r²SCAN molecular dynamics predicts that the recoil ejection of MoS from the surface of clean Mo(110) surface after addition of 4.8 S/nm² (outward-normal kick to the whole MoS group incl. shared ligands, 10 Mo-Mo, 1 Mo-S and 2 S-Mo bonds to the surface, Mo 1.74 Å below the highest atom, 0.84 nm² cell, 0 K, single trajectory at 11.47 eV recoil) has a gain in potential energy (at 131.94 fs) of 8.86 eV, a gain in potential energy (at 166.96 fs) of 9.36 eV and a gain in potential energy (at 208.21 fs) of 9.10 eV.

r²SCAN molecular dynamics predicts that one impact of a neutral 25 eV Xe atom on F-Si(100)(2×1) with one Si-F bond on each dimer atom (0° incidence, line of flight 1.31 Å from Si located 2.5 Å under the top and 0.63 Å from Si located 3.9 Å under the top, surface temperature 0 K, depths relative to the host's highest atom, below positive) (remark: one trajectory, not a mean) has a gain in potential energy (at 1.3 fs) of -0.02 eV, a gain in potential energy (at 11.6 fs) of 0.05 eV, a gain in potential energy (at 22.3 fs) of 0.45 eV, a gain in potential energy (at 33.2 fs) of 1.41 eV, a gain in potential energy (at 44.5 fs) of 1.71 eV and a gain in potential energy (at 55.9 fs) of 1.36 eV.

r²SCAN molecular dynamics predicts that one impact of a neutral 5 eV Cl atom on clean β-Si3N4 (0001) surface after reconstruction (incidence along the surface normal, impact parameter 1.78 Å with respect to N at 0.8 Å depth and 0.46 Å with respect to Si at 1.9 Å depth, surface temperature 0 K, depth counted downward from the top host atom) (remark: the total energy wasn't well conserved; one trajectory, not a mean) has a gain in potential energy (at 1.3 fs) of -0.36 eV, a gain in potential energy (at 12.9 fs) of -0.64 eV, a gain in potential energy (at 24.1 fs) of -0.87 eV, a gain in potential energy (at 35.8 fs) of 0.36 eV, a gain in potential energy (at 47.1 fs) of 2.94 eV and a gain in potential energy (at 61.1 fs) of 2.06 eV.

r²SCAN molecular dynamics predicts that one impact of a neutral 25 eV F atom on clean TiN(100) surface (θ = 0°, aim point 0.1 Å from the topmost Ti, impact parameter 0.10 Å to an Ti at depth 0.2 Å and 0.10 Å to an N at depth 2.2 Å, T = 0 K, depth positive below the host's top atom, negative above) (remark: one trajectory, not a mean) has a gain in potential energy (at 27.9 fs) of 7.70 eV, a gain in potential energy (at 68.9 fs) of 8.62 eV and a gain in potential energy (at 151.7 fs) of 7.64 eV.